Computed values

[r2SCAN+rVV10] La3Au3Sb4 [I-43d]: V/N = 26.2 A^3/atom
[r2SCAN+U] CuV6O15 [P-1]: enthalpy of formation = -2.20 eV per atom
[DFT (r2SCAN)] Fe4 Hf4 Si7 [I4/mmm, No. 139] (remark: metallic, and in good metals electrons carry most of the heat): K/G = 1.37, longitudinal sound velocity vL = 6.10 km s⁻¹, transverse sound velocity = 3.71 km s⁻¹, vm = 4.10 km s⁻¹, θ_Debye = 506 K, minimum lattice thermal conductivity κ_min = 1.3 W/(m K)
[r2SCAN+U+rVV10] Br12 Cr3 Na1 Rb4 [Im-3m, No. 229]: magnetic moment at the Cr site = 3.38 μ_B
[DFT (r2SCAN)] Ge2 In1 La1 [P4/mmm, No. 123]: Drude plasma frequency = 7.07 eV, Fermi velocity vF (rms) = 9.97 ×10⁵ m/s, product of electrical resistivity ρ and carrier mean free path λ = 10.4 ×10⁻¹⁶ Ω m², lowest plasma frequency ωp = 6.69 eV, largest principal plasma frequency = 7.26 eV, electrical resistivity times electron mean free path (ρ·λ) for transport along the best axis = 9.87 ×10⁻¹⁶ Ω m²
[DFT (r2SCAN)] rubidium hexafluoroantimonate (RbSbF6) [R-3, No. 148]: band gap pressure coefficient = 34.9 meV/GPa, calculated dE_g/d ln V = -0.60 eV, calculated change in the smallest direct energy gap per unit volumetric strain = -1.34 eV, bulk modulus = 17.3 GPa
[DFT (r2SCAN)] Pd2 Rh1 Sn4 [C2/m, No. 12]: bare intraband plasma frequency ħω_p = 4.30 eV, minimum unscreened ħω_p over polarizations = 3.43 eV, lowest plasmon frequency = 14.81 eV, −Re(ε)/Im(ε) at a wavelength of 633 nm = 0.18, percentage of solar radiation absorbed by an opaque slab = 38 %, visible transmittance T_vis at a film thickness of 10 nm = 24 %
[DFT (r2SCAN)] Cu2 Ga3 La2 [C2/m, No. 12]: lanthanum 5d density of states at the Fermi energy per eV per lanthanum atom = 0.82, lanthanum 4f density of states at the Fermi energy per eV per lanthanum atom = 0.098, copper 3d density of states at the Fermi energy per eV per copper atom = 0.12, gallium 4s density of states at the Fermi energy per eV per gallium atom = 0.033, gallium 4p density of states at the Fermi energy per eV per gallium atom = 0.48